crystal & symmetry & case & theory & remark & theoretical E$_{gap}$ [eV] & measured \\
\hline
ordered AlSe$_{0.5}$S$_{0.5}$ & R3m & - & r²SCANh & - & 2.11 & - \\
LiGaSe2 & Pna21 & - & WC & - & 2.12 & band gap 3.65 eV (single crystal, 298 K) \\
K$_{5}$LiSe$_{3}$ & P$\bar{6}$2m & at 2 gigapascals & HSE06@PBE & - & 2.27 & - \\
KMgScN$_{2}$ & P$\bar{4}$m2 & uniaxial strain ε = +1.6% along [001] & GW (G0W0 from PBE) & - & 2.55 & - \\
SnSi$_{2}$O$_{6}$ & C2 & +1.2% equibiaxial strain in (010) & HSEsol & - & 4.97 & - \\
NbTi$_{4}$N$_{5}$ & R$\bar{3}$m & - & AM05 & - & 0.00 & - \\
YTaO$_{4}$ (yttrium tantalate) & P2$_{1}$ & +0.5% equibiaxial strain in (010) & HSE06@PBE & - & 5.07 & unstrained YTaO4 (phase not stated): optical gap 5.2 eV (luminescence excitation spectrum) \\
ScAlO$_{3}$ (scandium aluminate) & R3m & - & GW (G0W0 from PBE) & - & 4.81 & - \\
ZnNiSi$_{2}$O$_{6}$ & C2/c & - & PBE & - & 1.51 & - \\
ordered AlTe$_{0.5}$Se$_{0.5}$ & R3m & - & HSE06@PBE & - & 1.54 & - \\
rock-salt yttrium antimonide & - & at 2 gigapascals & LAK & - & 0.00 & - \\
ordered AlSe$_{0.25}$S$_{0.75}$ & P3m1 & lattice parameters set to Ga$_{4}$SeS$_{3}$ values & PBE0@PBE & - & 2.49 & - \\
ordered Mg$_{0.5}$Hg$_{0.25}$Zn$_{0.25}$O & Amm2 & - & r2SCAN & - & 1.01 & - \\
W2Mn3Si & P63/mmc & - & SCAN & - & 0.00 & - \\
ReMo2ZrS8 & P3m1, trigonal & +1.2% biaxial strain in the (0001) plane & PBE+D3(BJ) & - & 0.00 & - \\
monoclinic nickel diphosphide & - & +1.6% equibiaxial strain in (100), other strain components zero & GW (G0W0 from PBE) & doubtful: the k-points may have missed a band edge, or a crossing of bands & 0.62 & unstrained NiP2 (monoclinic, C2/c): band gap 0.5 eV (polycrystal, thermal gap extrapolated to 0 K, resistivity vs temperature) \\